Simulation summary

| Crystal | Space group | Method | Result |
|---|---|---|---|
| trigonal InNiAgF6 | P-31c, trigonal | r2SCAN+U | Curie-Weiss temperature θCW -0.82 K |
| Pd6TeSe | Amm2 | r2SCAN | reflectance at 450 nm 52 %; reflectance at 550 nm 51 %; reflectance at 633 nm 55 %; reflectance at 650 nm 56 % |
| Y2Fe2In | Cmmm | r2SCAN | Y magnetic moment -0.23 μB; Fe magnetic moment 2.62 μB; In magnetic moment -0.03 μB |
| hexagonal Mn6MgSi6 | P6/mmm, hexagonal | r2SCAN | heat of formation -0.25 eV per atom |
| monoclinic Ca2MgB2O6 | C2/m, monoclinic | r2SCAN | average Ca Bader charge 1.62 e; average Mg Bader charge 1.77 e; average B Bader charge 2.40 e; average O Bader charge -1.64 e |
| orthorhombic AlFeCuO4 | C222_1, orthorhombic | r2SCAN+U | V/N 10.1 Å3/atom |
| Li2B3O4F3 | P212121 | r2SCAN+SOC | r2SCAN+SOC band gap 7.26 eV |
| monoclinic Li2Ge3Br8 | C2/m, monoclinic | r2SCAN+rVV10 shifted to the HSE06 gap | long-wavelength limit of the optical refractive index n∞ 2.28; high-frequency relative permittivity 5.22; refractive index at 589 nm 2.42; optical anisotropy Δn in the long-wavelength limit 0.013; birefringence Δn at 589 nm 0.017; νd 13 |
| orthorhombic CrHfB4 | Cmmm, orthorhombic | r2SCAN | DOS(EF) 0.24 per eV per atom |
| triclinic CuC5NH3I4 | P-1, triclinic | r2SCAN+rVV10 | average volume of copper atoms by Bader partitioning 14.5 Å³; average volume of carbon atoms by Bader partitioning 10.6 Å³; average volume of nitrogen atoms by Bader partitioning 14.0 Å³; average volume of hydrogen atoms by Bader partitioning 6.1 Å³; average volume of iodine atoms by Bader partitioning 43.4 Å³ |
| LaFeGa2 | Cmcm | r2SCAN | bulk resistivity times mean free path along the axis where the product is largest 104 ×10⁻¹⁶ Ω m² |
| orthorhombic Ni2BaSi | Pmmn, orthorhombic | r2SCAN | reflectance at 450 nm 44 %; reflectance at 550 nm 55 %; reflectance at 633 nm 54 %; reflectance at 650 nm 54 % |
| Bi2NiTiO6 | R3 | r2SCAN+U | in-plane electron effective mass m*ab 1.6 m_0; me*[001] 0.80 m_0 |
| orthorhombic barium orthogermanate (Ba2GeO4) | Pna2_1, orthorhombic | r2SCAN | single-crystal elastic constant C11 147 GPa; single-crystal elastic constant C12 43.7 GPa; single-crystal elastic constant C13 45.3 GPa; single-crystal elastic constant C22 83.0 GPa; single-crystal elastic constant C23 44.8 GPa; single-crystal elastic constant C33 116 GPa |
| monoclinic V3OF5 | C2/m, monoclinic | r2SCAN+U | electron effective mass m* 2.70 m_0 |
| monoclinic CaCrO5P | C2/c, monoclinic | r2SCAN+U | hole effective mass along [001] 1.2 m_0; mh* normal to the bc plane 26 m_0 |